Calculated properties

Crystal	Space group	System	Functional	Remark	Result
the gas-phase reaction RuCpEt(CO)2 + H2O → RuCp(OH)(CO)2 + C2H6	-	-	ωB97M(2)//PBE0-D3(BJ)	not checked against measurements	reaction enthalpy at 298 K 26.6 kJ/mol
gaseous Zr(OtBu)2	-	name: bis(tert-butoxo)zirconium	binary-encounter-Bethe (BEB) theory on Hartree-Fock orbitals with an ωB97M-V threshold	not checked against measurements; Hartree-Fock's electronic state may differ from DFT's; spin-contaminated	electron-impact ionization rate coefficient (Maxwellian electrons, kT = 2 eV) 2.5e-15 m³/s; electron-impact ionization rate coefficient (Maxwellian electrons, kT = 3 eV) 1.1e-14 m³/s; electron-impact ionization rate coefficient (Maxwellian electrons, kT = 5 eV) 4.6e-14 m³/s; electron-impact ionization rate coefficient (Maxwellian electrons, kT = 10 eV) 2e-13 m³/s
reactant complex of the gas-phase reaction Si(OCH3)3(CH2CH2CH3) + cyclo[NHSiH2NHSiH2] → Si(OCH3)2(CH2CH2CH3)(cyclo[NSiH2NHSiH2]) + CH3OH	-	singlet; second reactant: a molecular model of a silazane ring of two Si; surface modeled: silicon nitride	PW6B95-D3(BJ)//ωB97X-D3(BJ)	not checked against measurements; a structure keeps a stray imaginary mode	enthalpy at 298 K relative to the separated reactants -29.1 kJ/mol
α-Al2O3	R-3c	As on Al's site, charge -2, As relaxed off the site, no free-carrier scattering, averaged over directions	PBEsol (partly with r2SCAN force constants) + T-matrix and Boltzmann transport	the same calculation in r2SCAN missed its lab check on dopants that give free carriers; the defect's scattering is probably a little low	lattice thermal conductivity at 300 K (1e17 defects/cm³) 36.4 W/(m K); lattice thermal conductivity at 300 K (1e18 defects/cm³) 36.1 W/(m K); lattice thermal conductivity at 300 K (1e19 defects/cm³) 33.8 W/(m K); lattice thermal conductivity at 300 K (1e20 defects/cm³) 23.6 W/(m K); lattice thermal conductivity at 300 K (1e21 defects/cm³) 10.5 W/(m K)
gaseous ZrCl2(OMe)2⁻	-	doublet, anion of: dichlorodimethoxozirconium	ωB97X-D3(BJ)	-	zero-point energy 2.290 eV
gaseous HfI(NMe2)2	-	name: bis(dimethylamido)iodohafnium	ωB97X-D3(BJ)	-	Hirshfeld charge on the Hf atom 0.48 e; Hirshfeld charge on the I atom -0.23 e; Hirshfeld charge on each dimethylamido ligand -0.12 e; Hirshfeld spin population on the Hf atom 0.93; Hirshfeld spin population on the I atom 0.03; Hirshfeld spin population on each dimethylamido ligand 0.02
H-terminated Si(110) (one H per top-layer Si atom)	-	F atom (in CHF2; bonded to C; one of 2 alike) of reacted CF2 (turned into CHF2 (with H from the slab, on Si)), coverage 0.80 per nm²	r2SCAN on r2SCAN+rVV10 geometries	other products may be lower	Bader charge of F (ground state) -0.67 e; Bader charge of F (with the core hole, counting its charge) 0.05 e; adsorbate's gain of Bader electrons with the core hole (which overstates the charge transfer) 0.25
the gas-phase ion-pair formation e⁻ + TiClBr2 → TiClBr⁺ + Br⁻ + e⁻	-	-	PBE0-D3(BJ)//ωB97X-D3(BJ)	not checked against measurements	thermochemical threshold energy at 0 K 8.54 eV
wurtzite GaN doped with 8.33% Lu on the cation sites	-	(0001) film at -2% biaxial strain, one quasi-random Ga44Lu4N48 cell	r2SCAN+rVV10	this method missed its lab check	optical permittivity perpendicular to c 5.41; optical permittivity along c 5.70
reaction MoO2Cl2* + H* → MoO2Cl* + HCl* on the Mo(321) surface	-	-	harmonic transition-state theory on r2SCAN+rVV10//rev-vdW-DF2	the same calculation in rev-vdW-DF2 missed its lab check on barriers; probably too high; only an estimate, as no saddle converged	log10 of the forward rate constant in s⁻¹ (200 °C, per site at unit coverages) -14.5; log10 of the forward rate constant in s⁻¹ (300 °C, per site at unit coverages) -9.3; log10 of the forward rate constant in s⁻¹ (400 °C, per site at unit coverages) -5.6; log10 of the backward rate constant in s⁻¹ (300 °C, per site at unit coverages) 10.1
gaseous BMeI⁺	-	singlet, cation of: iodo(methyl)boron	ωB97X-D3(BJ)	-	B-C distance 1.488 Å; B-I distance 1.959 Å; C-B-I angle 180 degrees
an adatom of H on free-standing monolayer GeSe (puckered)	-	-	r2SCAN+rVV10	such values missed their lab check	transition level above valence band (+1/-1) 0.83 eV; transition level below conduction band (+1/-1) 0.78 eV; transition level relative to the vacuum level (+1/-1) -4.16 eV
O vacancy near the interface of HfO2/SiO2 on Si(001) (model 2)	-	0.8 Å into the amorphous SiO2 from interface 1, the upper (001) face of Si against SiO2, total charge 0, reaction: Si-Si + H2O → Si-OH + H-Si	r2SCAN + transition-state theory with a kT/h prefactor	one path at one site in one model; not checked against measurements	log10 of the zero-point-corrected forward rate per second (at 125 °C) 0.0; log10 of the zero-point-corrected forward rate per second (at 400 °C) 5.5; log10 of the zero-point-corrected reverse rate per second (at 125 °C) -23.0; log10 of the zero-point-corrected reverse rate per second (at 400 °C) -8.1
α-quartz SiO2	-	H interstitial adjacent to B incorporated on the Si sublattice (H_i–B_Si), net spin 1 μB at charge +1 and 0 μB at charge 0	HISS	this method missed its lab check	transition level above valence band (+1/0) 0.63 eV; transition level below conduction band (+1/0) 8.35 eV
bare RuAl(110) surface	-	N atom (bonded to H, C and N) of intact adsorbed benzotriazole, coverage 1.00 per nm²	PBEsol ΔSCF on r2SCAN+rVV10 geometries	its lab check passed, but had no case like this	core-level N 1s binding energy (from the Fermi level, calibrated to one measured line) 400.25 eV
gas-phase reaction VI → V + I	-	-	r2SCAN-D4//PBE0-D3(BJ)	a ground state's spin is unsure	bond dissociation enthalpy at 298 K 346.4 kJ/mol
the aqueous cleavage of the Si-O bond of Si(CH3)(OH)2-OSiH3 (a cluster model of a low-k organosilicate) by H2SO4	-	3 further explicit waters, etchant at 1 mol/L, its parts already together, associative path	ωB97M-V/C-PCM//B3LYP-D4	this method missed its lab check; the change with temperature is unreliable	log10 of the Eyring rate per bond in s⁻¹ (80 °C, 1 mol/L of preassociated etchant) 0.8; log10 of the Eyring rate per bond in s⁻¹ (160 °C, 1 mol/L of preassociated etchant) 1.3
ordered Ga0.125Al0.875N	Cm, no. 8	Hf incorporated on the Ga sublattice (Hf_Ga), an ordered alloy	r²SCAN	-	unpaired electrons (charge +1) 0.0; unpaired electrons (charge 0) 1
dissociation of adsorbed SiBr2I2 into SiBrI2* and Br* on Si-terminated t-MoSi2(112) (tetragonal)	-	-	RPBE//rev-vdW-DF2	an adsorbate has partly split; the barrier may be far too high, as the path may not begin at the reactant's lowest pose; the saddle is mainly another motion than the bond's breaking	activation barrier from the adsorbed reactant 1.12 eV
amorphous HfO2 surface bearing 6.7 OH groups per nm²	-	reaction Ti(NMe2)4 → Ti(NMe2)3* + NMe2* (Ti(NMe2)4 = tetrakis(dimethylamido)titanium), 1.19 nm² cell, gas at 10 Pa	transition-state theory on r2SCAN+rVV10	this method missed its lab check on sticking probabilities; a lower path may exist; includes a rearrangement of the surface; one patch of a glass that a learned potential made; the product can fall back, so it assumes a further step that takes 1 s; with estimated vibrations	log10 of the net rate per site in s⁻¹, ignoring competing reactions (150 °C) -11.1; log10 of the net rate per site in s⁻¹, ignoring competing reactions (250 °C) -11.7; log10 of the net rate per site in s⁻¹, ignoring competing reactions (350 °C) -12.9; log10 of the net rate per site in s⁻¹, ignoring competing reactions (450 °C) -13.7
TiN	Fm-3m, no. 225	Mn incorporated on the Ti sublattice (Mn_Ti)	optB86b-vdW on r2SCAN geometries	not checked against measurements	solution energy (against bulk Mn and bulk Ti) 3.48 eV
isolated neutral Mg–Sc atom pair	-	lowest electronic state found, relative to the separate atoms	scalar-relativistic LDA	not checked against measurements	interaction energy (0.45 Å apart) 807.6 eV; interaction energy (0.5 Å apart) 591.5 eV; interaction energy (0.6 Å apart) 339.9 eV; interaction energy (0.7 Å apart) 213.1 eV; interaction energy (0.8 Å apart) 143.6 eV; interaction energy (0.9 Å apart) 100.1 eV
gaseous CoH(CO)4	-	-	ωB97M-V//PBE0-D3(BJ)	-	ground-state spin multiplicity 1
bare Cu(111)	-	tetrakis(dimethylamido)zirconium adsorbed, 0.88 nm² cell, gas at 10 Pa	transition-state theory on optB88-vdW//r2SCAN+rVV10	not checked against measurements; crowded by its periodic images	log10 of the equilibrium fractional coverage by the intact molecule, ignoring reactions (250 °C) -3.0